We ran revPBE+D3(BJ) on a neutral selenium monovacancy (4-fold site) in Bi2Se3O10 (C2/c) (pure-element reservoirs, 30-atom supercell) (remark: doubtful: it includes the strain energy of another functional's geometry) and found that its defect formation energy is 5.25 eV.
We ran DFT (PBE) on a neutral Ge-on-Si antisite (site 2 of 10) in Ge2Si5 (Cm) (42-atom cell, Ge-rich) and found that its defect formation energy is 0.06 eV.